First-principles data

We ran r2SCAN on monoclinic AcNi$_2$Sn$_2$ in P2$_1$/m (no spin) and found that its density is 9.07 g/cm³, its cohesive energy is 4.41 eV/atom and its states at Fermi level is 0.626 per eV per atom.
We ran r2SCAN on Tl2NbVO6 in Imm2 and found that its density is 7.47 g/cm³, its energy above competing phases is 91 meV/atom and its cohesive energy is 5.37 eV/atom.
We ran HSE06 on trigonal La$_2$CeAs$_3$ in P-3m1 and found that its density is 6.09 g/cm³.
When CaMnSi2O6 in C2/c is calculated with r2SCAN+U, the density is 3.54 g/cm³ and the energy above competing phases is 0 meV/atom. Measurements on it find a density of 3.6 g/cm³ (johannsenite).
When Ni3Fe3O8 in R-3m is calculated with r2SCAN, the density is 5.58 g/cm³, the energy above competing phases is 2 meV/atom, the cohesive energy is 5.09 eV/atom and the states at Fermi level is 0.30 per eV per atom.
When monoclinic Rb$_2$SiS$_3$ in C2/m is calculated with r2SCAN+rVV10, the density is 2.81 g/cm³, the energy above competing phases is -40 meV/atom and the cohesive energy is 3.94 eV/atom.
When monoclinic Rb$_2$Nb$_3$Tc$_3$Te$_6$ in Pm is calculated with r2SCAN, the density is 6.17 g/cm³, the energy above competing phases is -69 meV/atom and the cohesive energy is 4.51 eV/atom.
We ran PBEsol on bismuthinite (bismuth(III) sulfide) in Pnma and found that its density is 7.04 g/cm³. Experimentally, it has a density of 6.78 g/cm³ (orthorhombic, 298 K).
When orthorhombic BaSrCaZn$_3$ in Amm2 is calculated with r2SCAN, the density is 3.97 g/cm³, the energy above competing phases is 41 meV/atom, the cohesive energy is 1.91 eV/atom and the states at Fermi level is 0.89 per eV per atom.
When tetragonal BiCu$_2$Pd$_4$O$_8$ in I4/mmm is calculated with r2SCAN, the density is 6.82 g/cm³, the energy above competing phases is 34 meV/atom and the cohesive energy is 4.03 eV/atom.
When WTeO5 in Pc is calculated with r2SCAN, the density is 6.45 g/cm³ and the cohesive energy is 5.15 eV/atom.
We ran r2SCAN+rVV10 on hexagonal VMoBr$_6$ in P-6 and found that its density is 4.96 g/cm³ and its cohesive energy is 3.39 eV/atom.
We ran r2SCAN+U on tetragonal NbMoO$_2$F$_4$ in I4/m and found that its density is 3.92 g/cm³ and its energy above competing phases is 108 meV/atom.
We ran r2SCAN on monoclinic AlTiBO$_5$ in P2$_1$ and found that its density is 3.85 g/cm³, its energy above competing phases is 72 meV/atom and its cohesive energy is 6.61 eV/atom.
When orthorhombic NbO$_2$ (niobium dioxide) in Immm is calculated with r2SCAN, the density is 5.20 g/cm³, the energy above competing phases is 36 meV/atom and the cohesive energy is 6.79 eV/atom. In the lab, NbO2 (I41/a) shows a density of 5.9 g/cm³ (single crystal, 293 K). In the lab, NbO2 (tetragonal, I41/a) shows a cohesive energy of 6.9272 eV per atom (0 K).
When trigonal Ni$_6$H in P-31m is calculated with r2SCAN, the density is 8.98 g/cm³, the energy above competing phases is 61 meV/atom, the cohesive energy is 4.27 eV/atom and the states at Fermi level is 1.14 per eV per atom.